[r²SCAN] Ir3Rh (Pm-3m), (111) surface, 13.2 Å film: theoretical bandgap energy = 0.00 eV
[GGA-PBEsol] orthorhombic PdZn5 (Amm2), (010) slab, 5.6-Å-thick slab: theoretical bandgap energy = 0.00 eV